DFT results

formula	space group	functional	G_Hill [GPa]	polycrystalline Young's modulus (Hill) [GPa]	Hill-averaged Poisson ratio	polycrystalline longitudinal sound velocity [km/s]	transverse acoustic velocity vT in polycrystalline form [km/s]	elastic Debye temperature θD [K]
Pd4LaCaAs4	C2/m	SevenNet-l3i5 (machine-learned potential)	11.99	34.51	0.439	3.803	1.255	157.4